Q: What does DFT-PBE give for beta-Sn [I41/amd] (+1.5% biaxial strain in the (001) plane)?
A: The mean density of states in a window of roughly ±0.2 eV centred on EF is 0.517 states/eV per atom, the ⟨vF⟩ is 12.27 10⁵ m/s, the E_strain is 3.249 meV atom⁻¹, the ⟨σ∥⟩ (tension positive) is 1.250 GPa, the orientationally averaged unscreened plasma frequency is 8.827 eV and the unscreened plasma energy in the basal plane is 9.143 eV.

Task: estimate the DFT-r2SCAN result for AgCuRu [P3m1] (in the AgCuAl lattice).
Answer: mean density of states in a window of roughly ±0.2 eV centred on EF 0.994 states/eV per atom, ⟨vF⟩ 3.750 10⁵ m/s, orientationally averaged unscreened plasma frequency 5.787 eV, unscreened plasma energy in the basal plane 6.261 eV, Drude plasma energy ħω_p along the c axis 4.698 eV and ρ × λ (directional average) 7.236 10⁻¹⁶ Ω m²